[ωB97X-D3(BJ)] gaseous SeO3⁺, doublet, cation of: selenium trioxide: shortest distance from the central selenium atom to a ligand oxygen atom = 1.563 angstrom, longest centre–ligand distance r_max(Se–O) = 1.715 angstrom, minimum bond angle θ(O–Se–O) = 112 deg, largest O–Se–O bond angle = 137 deg